Simulation summary

According to RPBE, Mg diffusion along the coincidence interface between Mo (110) and the Ti-terminated (111) face of TiN (surface cell ratio 14:13, misorientation 0.8°, ε1 = 0.2% and ε2 = -2.7% in TiN) (remark: the same calculation in r2SCAN missed its lab check; an idealized interface) has an energy barrier for migration along [-111] of the pair formed by Mg on a Mo site and a Mo vacancy of 1.51 eV, an energy barrier for migration along [1-12] of the pair formed by Mg on a Mo site and a Mo vacancy of 1.51 eV, a migration energy of the Mg interstitial or interstitialcy along [-111] of 0.68 eV and a migration energy of the Mg interstitial or interstitialcy along [1-12] of 0.68 eV.